optB86b-vdW on r²SCAN geometries run on zirconium disilicide (ZrSi₂) in Cmcm, Sn dissolved, rich limits set by the pure elements or spontaneous vacancies, ignoring other compounds (remark: the same calculation in r2SCAN missed its lab check) finished: equilibrium activation energy of diffusion by Si vacancies, from its most stable site (Zr-rich) = 0.86 eV, equilibrium activation energy of diffusion by Si vacancies, from its most stable site (Si-rich) = 1.87 eV
RPBE on r²SCAN geometries run on titanium monosilicide (TiSi) in Pnma, Sb dissolved, rich limits set by the pure elements or spontaneous vacancies, ignoring other compounds (remark: the same calculation in r2SCAN missed its lab check) finished: equilibrium activation energy of diffusion by Si vacancies, from its most stable site (Ti-rich) = 3.66 eV, equilibrium activation energy of diffusion by Si vacancies, from its most stable site (Si-rich) = 5.14 eV
PBEsol on r²SCAN geometries run on niobium disilicide (NbSi₂) in P6₂22, Sn dissolved, rich limits set by the pure elements or spontaneous vacancies, ignoring other compounds (remark: the same calculation in r2SCAN missed its lab check) finished: equilibrium activation energy of diffusion by Si vacancies, from its most stable site (Nb-rich) = 2.37 eV, equilibrium activation energy of diffusion by Si vacancies, from its most stable site (Si-rich) = 3.36 eV
PBEsol on r²SCAN geometries run on cobalt disilicide (CoSi₂) in Fm3̄m, In dissolved, rich limits set by the pure elements or spontaneous vacancies, ignoring other compounds (remark: the same calculation in r2SCAN missed its lab check; may not be converged with the cell's size; this route is in doubt) finished: equilibrium activation energy of diffusion by Si vacancies, from its most stable site (Co-rich) = 2.60 eV, equilibrium activation energy of diffusion by Si vacancies, from its most stable site (Si-rich) = 3.47 eV